Relaxed structures from a DFT study of gaseous TeH(NHtBu); name: (tert-butylamido)hydridotellurium

They can include metastable forms and fragments. An ion may have rearranged or come apart. Learned potentials proposed many of the starting structures.

The neutral form of TeH(NHtBu) (4 C, 11 H, 1 N and 1 Te atoms, singlet), relaxed in ωB97X-D3(BJ):
17
pbc="F F F"
Te 0.57 1.39 2.506
H 0.656 -0.12 3.209
C 0.261 -1.325 0.323
C -0.089 0.084 -0.176
C -1.24 0.006 -1.187
C 1.132 0.731 -0.833
N -0.568 0.961 0.915
H -0.605 -1.787 0.826
H 0.56 -1.977 -0.513
H 1.097 -1.29 1.039
H -0.957 -0.613 -2.053
H -2.136 -0.446 -0.729
H -1.506 1.012 -1.545
H 0.882 1.74 -1.194
H 1.475 0.124 -1.686
H 1.966 0.817 -0.12
H -1.496 0.692 1.216

The cation of TeH(NHtBu) (4 C, 11 H, 1 N and 1 Te atoms, charge +1, doublet), relaxed in ωB97X-D3(BJ):
17
pbc="F F F"
Te 0.648 1.792 2.116
H -0.34 1.664 3.441
C 0.311 -1.603 -0.039
C -0.013 -0.109 -0.171
C -1.265 0.115 -1.03
C 1.18 0.669 -0.719
N -0.323 0.394 1.19
H -0.537 -2.157 0.393
H 0.513 -2.023 -1.035
H 1.197 -1.763 0.593
H -1.089 -0.279 -2.042
H -2.134 -0.415 -0.61
H -1.507 1.185 -1.109
H 0.96 1.747 -0.808
H 1.423 0.31 -1.729
H 2.084 0.52 -0.103
H -1.107 -0.046 1.662

The anion of TeH(NHtBu) (4 C, 11 H, 1 N and 1 Te atoms, charge -1, doublet), relaxed in ωB97X-D3(BJ):
17
pbc="F F F"
Te 2.1 1.199 3.111
H 1.88 -0.396 3.523
C -0.139 -1.172 0.461
C -0.422 0.125 -0.322
C -1.433 -0.136 -1.446
C 0.897 0.675 -0.898
N -0.98 1.112 0.586
H -1.066 -1.557 0.918
H 0.262 -1.945 -0.217
H 0.594 -0.981 1.26
H -1.049 -0.88 -2.165
H -2.382 -0.509 -1.028
H -1.648 0.799 -1.99
H 0.72 1.625 -1.429
H 1.327 -0.047 -1.615
H 1.623 0.852 -0.088
H -0.283 1.236 1.34
